DFT results

With LDA, we obtain for Ba2SrAs2 (space group P-3m1, no. 164) ((0001) plane strained biaxially by -1.5%) a mean atomic volume of 33 Å3/atom.